DFT results

When tetragonal Ag$_{2}$GaBO$_{4}$ (space group I-4) is calculated with r2SCAN, the bulk modulus is 154 GPa.
When CuAuO2 (space group P63/mmc) is calculated with MACE-MPA-0 (machine-learned potential), the bulk modulus is 128 GPa.
We ran PBEsol on tetragonal NbW$_{3}$Mo$_{2}$ (space group P4/mmm) and found that its bulk modulus is 284 GPa.
When Nb3WCN3 (space group #156) is calculated with PBEsol, the bulk modulus is 350 GPa.
We ran PET-OMat-S (machine-learned potential) on orthorhombic FeOsAl$_{4}$ (space group Pmc2$_{1}$) and found that its bulk modulus is 147 GPa.
When Ca6Si2SO (space group C2/m) is calculated with r2SCAN, the bulk modulus is 51 GPa.
We ran r2SCAN on orthorhombic Ca$_{3}$ZnCd$_{3}$ (space group Imm2) and found that its bulk modulus is 35 GPa.
We ran PBEsol on tetragonal Zr$_{6}$AuAg (space group I4/mmm) and found that its bulk modulus is 115 GPa.
When orthorhombic TaVGe (space group Imma) is calculated with PBEsol, the bulk modulus is 205 GPa.
When monoclinic ordered Sc$_{0.4}$In$_{0.4}$Ga$_{0.2}$N (space group C2/m) is calculated with PBEsol, the bulk modulus is 197 GPa.
When InAlS2 (space group I4/mcm) is calculated with PBEsol, the bulk modulus is 40 GPa.
We ran MACE-MPA-0 (machine-learned potential) on Cs3K2RbS6 (space group Imm2) (remark: doubtful: it relaxed to a cell whose proportions differ from the given one's by over 8%) and found that its bulk modulus is 15 GPa.